Calculated properties

- gas-phase silyl group transfer between VOCl₃ and SiH₄ producing VO(SiH₃)Cl₂ and HCl: transition-state theory with Eckart tunneling on PBE0-D3(BJ)//ωB97X-D3(BJ) (remark: not checked against measurements) log10 of the high-pressure-limit rate constant (cm³ molecule⁻¹ s⁻¹) at 100 °C -32.8, log10 of the high-pressure-limit rate constant (cm³ molecule⁻¹ s⁻¹) at 200 °C -28.5, log10 of the high-pressure-limit rate constant (cm³ molecule⁻¹ s⁻¹) at 300 °C -25.6, log10 of the high-pressure-limit rate constant (cm³ molecule⁻¹ s⁻¹) at 400 °C -23.6
- polar orthorhombic (Pca21) ZrO2 with Ti on 6.25% of the cation sites, (001) film at 0% biaxial strain, one quasi-random Zr30Ti2O64 cell, lowest unconstrained path found for polarization reversal in 32 formula units: GGA-PBEsol (remark: not checked against measurements) switching barrier Eb 29.4 meV per formula unit
- O adatom on Mo(110) precovered with 1.7 C₆H₆ per nm², simulation cell of 1.75 nm² in the surface plane: rev-vdW-DF2 shortest adsorbate-to-substrate O–Mo bond distance 2.05 Å
- Zn-V co-doped wurtzite AlN with 33.3% Zn and 16.7% V on the cation sites, fully relaxed, single Al₂₄Zn₁₆V₈N₄₈ SQS: HSE (remark: the same calculation in r2SCAN+rVV10 missed its lab check) ordinary component of the high-frequency dielectric tensor, E ⊥ c 5.76, ε∞,∥ 6.09
- oxygen-deficient Ba-doped rutile TiO₂ (1 Ti-site Ba and 1 O vacancy in 16 f.u.), minimum-energy configuration among those tried, relaxed to σ = 0, SG P1, ideal rutile axes a ≤ b, one domain, 0 K, constant strain: GGA-PBEsol (remark: the same calculation in r2SCAN+rVV10 missed its lab check; the rutile cell is partly reconstructed; the rutile cell can't hold a distortion that may lower it; the cell is polar, so this may be a frozen ferroelectric's response; undoped rutile TiO2 comes out much too soft) average static permittivity ⟨εs⟩ 67.3, static k-value in the a direction 53.5, static permittivity εb 66.0, static εr along c 82.3
- amorphous Ga-Zn oxide (Ga:Zn = 1:5), O atom (bonded to 1 Ga and 2 Zn at 1.85 to 1.97 Å), defect-free, quenched sample 2: HSE06 on r²SCAN geometries (remark: such values missed their lab check; a learned potential made the glass) ¹⁷O QCC (C_Q) 6.21 MHz
- gas-phase dissociation SiMe3(NC4H8) → SiMe2(NC4H8) + CH3, ligand: pyrrolidino: PBE0-D3(BJ)//ωB97X-D3(BJ) (remark: not checked against measurements) ΔE_diss(0 K) 3.71 eV
- Al(C₆H₆O₇)(H₂O)₃⁺ (aq), octahedral, singlet, ligand bound by 1 alcohol OH and 2 carboxyl O, protonated at carboxyl O and coordinated alcohol O; ligand, in any protonation state: citrate: B3LYP-D4/C-PCM with no outer waters shortest distance from Al to a coordinated carboxyl O atom 1.837 Å, maximum Al–O(carboxyl) bond distance 1.871 Å, bond length from Al to the ligand's alcohol OH 1.948 Å, shortest bond distance between aluminum and an aqua ligand 1.899 Å, greatest aluminum–oxygen bond length to an aqua ligand 1.930 Å
- gas-phase reaction Sc(MeCp)3 + NH3 → Sc(MeCp)2(NH2) + MeCpH: transition-state theory on r²SCAN-D4//PBE0-D3(BJ) (remark: not checked against measurements; the saddle lies below the separated products; the barrier from the reactants' complex may be much higher) log10(k′/s⁻¹), with k′ the pseudo-first-order rate constant at 100 Pa co-reactant and 200 °C 1.6, log10(k′/s⁻¹), with k′ the pseudo-first-order rate constant at 100 Pa co-reactant and 300 °C 1.8, log10(k′/s⁻¹), with k′ the pseudo-first-order rate constant at 100 Pa co-reactant and 400 °C 1.9
- bare RuAl(110), Si atom (bonded to 4 O, and to Ru of the surface) of intact adsorbed Si(OEt)4, coverage 1.00 per nm²: PBEsol ΔSCF on r²SCAN+rVV10 geometries (remark: its lab check passed, but had no case like this; at best metastable, as a reacted form is lower) Si 2p3/2 binding energy (referenced to the Fermi level, calibrated to one measured line) 101.21 eV
- gaseous Ga(CF3)2⁺, singlet, cation of: bis(trifluoromethyl)gallium: ωB97X-D3(BJ) zero-point energy 0.757 eV
- corundum (Al₂O₃), pair made of the oxygen self-interstitial and a hydrogen interstitial (Oᵢ–Hᵢ), energetically preferred configuration in each charge state: DD-r²SCAN (remark: not checked against measurements) relaxation volume in charge state -1 with the Fermi level at the valence band maximum 12.3 Å3, trace of the relaxation volume tensor for q = -1, EF at the CBM 4.3 Å3, dΔE_f/dε for (001) in-plane biaxial strain (positive in tension), q = -1, εF = 0 at the VBM -361 meV/%, strain derivative of the defect formation energy for uniaxial stress along [100] (tensile strain positive), charge state -1, EF at the VBM, minimum over defect orientations -223 meV/%, max ∂E_form/∂ε for [100] uniaxial stress, tension positive, maximum taken over orientations, charge state q = -1, εF = VBM -79 meV/%
- Ir(111), with a quarter layer of O in fcc hollows (2×2), surface Ir atom (bonded to 9 Ir, and to C of the adsorbate; 1.2 Å below the adsorbate-free surface's top heavy atom; one of 2 alike) beside reacted dicobalt hexacarbonyl tert-butylacetylene (split into C10H10Co2O4 (on Ir), CO (on Ir and O) and CO2 (with O from the slab, with no bond to the surface)), coverage 0.98 per nm²: RPBE ΔSCF on r²SCAN+rVV10 geometries (remark: its lab check passed, but had no case like this; other products may be lower) Ir 4f7/2 binding energy (referenced to the Fermi level, calibrated to one measured line) 60.53 eV, XPS chemical shift of Ir 4f7/2 from the substrate component -0.28 eV
- gaseous [YI3]2: PBE0-D3(BJ) dipole moment 3.35 D, E_HOMO -7.27 eV, calculated HOMO–LUMO gap 4.08 eV, vibrational zero-point energy 10.8 kJ/mol, S°(298 K) 599 J/(mol K), harmonic wavenumber of the strongest infrared band 207 1/cm
- clean NiAl(110), surface Ni atom (bonded to 6 Al and 4 Ni, and to Zr of the adsorbate; 0.2 Å below the adsorbate-free surface's top heavy atom) beside intact adsorbed ZrCl4, adsorbed at an areal density of 1.08/nm²: r²SCAN ΔSCF on r²SCAN+rVV10 geometries (remark: its lab check passed, but had no case like this) Ni 2p3/2 binding energy (referenced to the Fermi level, calibrated to one measured line) 853.53 eV, XPS chemical shift of Ni 2p3/2 from the substrate component 0.66 eV, initial-state contribution to the Ni 2p3/2 core-level shift relative to the substrate peak 0.69 eV, final-state contribution to the Ni 2p3/2 core-level shift relative to the substrate peak -0.03 eV
- cubic Cu in No. 225, complex of an interstitial N atom and a substitutional S_Cu defect, 108-site supercell, pair distance 3.36 Å, no shared host neighbors, N coordinated to 6 Cu: PBEsol on rescaled r²SCAN geometries (remark: not checked against measurements) binding energy of the complex (positive if association is favoured) 0.136 eV